DFT results

According to a mean-field microkinetic model on optB88-vdW//rev-vdW-DF2 (worse than guessing on published processes), thermal ALD of Rh on Rh(111) from RhF6, then NH3 (doses: 10 Pa for 2 s then 100 Pa for 10 s, with 5 s purges) (remark: this model missed its lab check; saturation is unsure, as dense layers rebuild the surface; no growth of Rh; that may be false, as this functional puts deposition too far uphill) has a net Rh gain per ALD cycle at a substrate temperature of 200 °C of -0.0091 atoms/nm².